Simulation summary

HfTaNb2C4 (space group P-6m2), -0.75% uniaxial strain along [0001]
functional: GGA-PBE
computed band-gap energy: 0.00 eV

ruthenium silicide RuSi$_{2}$ (space group #225)
functional: AM05
density of states within about 0.2 eV of the Fermi energy: 0.763 states/eV per atom

ordered GaAs$_{0.25}$Sb$_{0.75}$ (space group #160), +3% biaxial strain parallel to (0001)
functional: GGA-PBEsol
strain energy: 16.65 meV atom⁻¹
average in-plane stress (σ$_{xx}$ + σ$_{yy}$)/2 (tensile > 0): 3.229 GPa

BePbSSe (space group #160)
functional: AM05
remark: doubtful: it relaxed to a cell whose proportions differ from the given one's by over 8%
mean atomic volume: 22.5 Å³/atom

As$_{2}$GaIn$_{2}$N (space group #156)
functional: GGA-PBE
E$_{form}$: -0.04 eV atom⁻¹

Cu$_{2}$O$_{4}$S, 2D sheet
functional: PET-OMAD-S (machine-learned potential)
average in-plane Young's modulus Y$_{2D}$: 35.10 N/m

B$_{2}$NP (space group #115), using the B$_{2}$AsN cell parameters
functional: GGA-PBEsol
lowest zone-centre optic mode frequency (negative when imaginary): 401.3 1/cm

BaHfO$_{6}$PbSr (space group #25)
functional: GGA-PBE
mean atomic volume: 15.3 Å³/atom

Ga$_{3}$PSb$_{2}$ (space group #119)
functional: MACE-MPA-0 (machine-learned potential)
Hill-averaged shear modulus G$_{H}$: 29.26 GPa
aggregate Young's modulus Y (VRH): 74.76 GPa
elastic stiffness coefficient c$_{11}$: 96.26 GPa
elastic stiffness coefficient c$_{12}$: 21.41 GPa
elastic stiffness coefficient c$_{13}$: 45.63 GPa
elastic stiffness coefficient c$_{33}$: 88.60 GPa

InAl3N4 (space group Cm), +3% uniaxial strain along [010], other dimensions held
functional: GGA-PBEsol
electron effective mass: 0.22 m₀

scandium hafnium oxide Sc$_{2}$HfO$_{5}$ (space group #36), under uniaxial strain of -1.2% in the [100] direction
functional: GGA-PBEsol
unit cell dimension a: 3.884 Å
lattice parameter b: 10.40 Å
c-axis lattice parameter: 10.44 Å
calculated density: 5.488 g/cm³
mean nearest-neighbor separation: 2.024 Å
minimum first-shell coordination distance d$_{min}$ of O: 1.984 Å

ordered Ta$_{0.4}$Nb$_{0.6}$C (space group #166)
functional: PET-MAD-S 1.6 (machine-learned potential)
remark: without LO-TO splitting
highest optical phonon frequency at Γ: 603 1/cm